DFT results

| compound | space group | case | functional | remark | result |
|---|---|---|---|---|---|
| LaPdAl3 | I4mm, tetragonal | - | r2SCAN | - | ρ 5.30 g/cm3; E_compound − E_competing phases -16 meV per atom; cohesion energy 4.51 eV atom⁻¹; DOS(EF) 0.47 per eV per atom |
| Cu2MoO5 | C2/m, monoclinic | - | r²SCAN+U | the magnetic order is undecided | magnetic moment 0.12 μB per atom |
| Zr5Al3N | P6_3/mcm, hexagonal | (21-30) slab | LDA | - | workfunction 4.55 eV |
| MnCo2Ga4 | R-3m, rhombohedral | (01-12) slab | r2SCAN | - | surface formation energy 1.54 J/m2 |
| MgMnTe4 | P2_1/c, monoclinic | - | r2SCAN | - | magnetic moment 0.00 μB per atom |
| BaBi2O6 | P-31m, trigonal | - | AFQMC on cohesion (with the RPA's size correction) | - | AFQMC cohesive energy 4.07 eV atom⁻¹; fraction of the cohesive energy due to electron correlation 61.3 % |
| cubic perovskite RbSrCl3 | - | - | r2SCAN | - | G 11 GPa; E-modulus 28 GPa |
| Li2PbO3 | C2/c, monoclinic | (110) slab | r2SCAN | - | surface formation energy 0.78 J/m2 |
| Li2MnGeO4 | Pmn2_1, orthorhombic | - | r²SCAN+U | - | volume per atom 11.1 Å³ per atom |
| BaSnS2 | P21/c | - | r²SCAN+rVV10 | - | magnetic moment 0.00 μB per atom |
| ordered CdSe0.8S0.2 | P3m1, trigonal | - | r²SCAN+rVV10 | - | bulk modulus 55 GPa |
| MnCu7 | Fm-3m | - | r2SCAN | - | G 57 GPa; E-modulus 151 GPa |